Computed values

Crystal; Symmetry; Case; Functional; Defect formation enthalpy ΔHf [eV]
Mg2Rh2Zn; #127; neutral Mg self-interstitial (Mg_i), 40-atom host supercell, chemical potentials taken from the elemental phases; GGA-PBEsol; -0.4